First-principles data

ZrTiAs2Te2 (Imm2), (100)-oriented surface, slab thickness = 7.2 Å / HSE06 (remark: doubtful: it includes the strain energy of another functional's geometry) / γ_surf: 1.10 J/m2
TiFe2Co5 (I4/mmm), (100)-oriented surface, slab thickness = 7.7 Å / EAM (force field) / γ_surf: 1.86 J/m2
Mg2AgInS4 (Cm), (010) surface, 8.1 Å film / HSEsol (remark: doubtful: it includes the strain energy of another functional's geometry) / γ_surf: 0.50 J/m2
Ti6Sn2O (Fm-3m), (111)-oriented surface, slab thickness = 14.3 Å / r2SCAN+D3(BJ) / γ_surf: 2.05 J/m2
Ta2CN (P-6m2), (11-20)-oriented surface, slab thickness = 7.4 Å / BEEF-vdW (remark: doubtful: it includes the strain energy of another functional's geometry) / γ_surf: 2.90 J/m2
YIrGe (Pnma), (110) surface, 7.2 Å film / r2SCAN / γ_surf: 1.80 J/m2
L12 NbRu3, (311)-oriented surface, slab thickness = 5.8 Å / PBEsol / γ_surf: 3.20 J/m2
FeGaAl (I4mm), (100) surface, 12.1 Å film / PBEsol (remark: doubtful) / γ_surf: 2.27 J/m2
KAuCl2 (C2/m), (100)-oriented surface, slab thickness = 12.2 Å / PBEsol / γ_surf: 0.07 J/m2
cesium hexafluoroplatinate(IV) (Fm-3m), (110)-oriented surface, slab thickness = 9.5 Å / PBEsol / γ_surf: 0.14 J/m2
HgZnSeTe (P3m1), (11-20)-oriented surface, slab thickness = 8.6 Å / r2SCAN / γ_surf: 0.13 J/m2
Co2PtNi3Al6 (P2/m), (100)-oriented surface, slab thickness = 6.1 Å / r2SCAN / γ_surf: 1.99 J/m2
NiAs-type barium oxide, (10-10)-oriented surface, slab thickness = 9.7 Å / PBEsol / γ_surf: 0.65 J/m2
Nb5Mo (Cmmm), (010) surface, 13.7 Å film / MACE-MPA-0 (machine-learned potential) / γ_surf: 2.15 J/m2
Bi2SbTe (R-3m), (11-20)-oriented surface, slab thickness = 11.5 Å / rev-vdW-DF2 (remark: doubtful: it includes the strain energy of another functional's geometry) / γ_surf: 0.40 J/m2
LaCo2Zn5 (Immm), (010)-oriented surface, slab thickness = 3.6 Å / PBEsol / γ_surf: 1.34 J/m2